When AlAu₆Si (P2/c, #13) is calculated with DFT (r2SCAN), the density is 14.02 g/cm3, the ΔE vs. competing phases is 49 meV per atom, the E_coh is 3.69 eV atom⁻¹ and the DOS at EF is 0.28 per eV per atom.